DFT results

orthorhombic Sr2Pt4Zn3Ga (space group C222), Co atom occupying a Pt lattice site (CoPt) (site 1 of 3), 1/12 substitution / GGA-PBEsol / substitution energy: 1.9 eV
Rb2InBiI6 (space group R3), Br substituting for I (site 2 of 2), 1 in 24 / MACE-MPA-0 (machine-learned potential) / substitution energy: -0.4 eV
tetragonal diplatinum silicide, Mn atom occupying a Si lattice site (MnSi), 1/8 substitution / r²SCAN-L (remark: doubtful: it includes the strain energy of another functional's geometry) / substitution energy: 1.0 eV
rhombohedral Pt2PdSi4 (space group R-3m), Ag atom occupying a Pt lattice site (AgPt), 1/8 substitution / r²SCAN / substitution energy: 2.9 eV